Computed values

- single Ar atom inserted into amorphous Ru₅₀Ta₅₀, mean over cells, most stable site half filled in equilibrium with ideal Ar gas: RPBE on rescaled r²SCAN geometries (remark: not checked against measurements; a site's energy may be too low, if the glass itself settled; a most stable site has a host atom moved to another place, and a lower one may have been missed; a learned potential made the glass) log₁₀[p_gas(25 °C)/bar] 116.5, log₁₀[p_gas(100 °C)/bar] 94.4, log₁₀[p_gas(400 °C)/bar] 55.3
- single Ar atom inserted into amorphous WSi₂, mean over cells, most stable site half filled in equilibrium with ideal Ar gas: PBEsol on rescaled r²SCAN geometries (remark: not checked against measurements; a site's energy may be too low, if the glass itself settled; a cell of the glass isn't fully settled; a most stable site has a host atom moved to another place, and a lower one may have been missed; a learned potential made the glass) log₁₀[p_gas(25 °C)/bar] 78.4, log₁₀[p_gas(100 °C)/bar] 64.0, log₁₀[p_gas(400 °C)/bar] 38.5
- single Ar atom inserted into amorphous Ta₃₆Si₁₄N₅₀, mean over cells, most stable site half filled in equilibrium with ideal Ar gas: PBEsol on rescaled r²SCAN geometries (remark: not checked against measurements; the glass itself settled at a site, which makes this unsure; a most stable site has a host atom moved to another place, and a lower one may have been missed; a learned potential made the glass) log₁₀[p_gas(25 °C)/bar] 46.5, log₁₀[p_gas(100 °C)/bar] 38.5, log₁₀[p_gas(400 °C)/bar] 24.3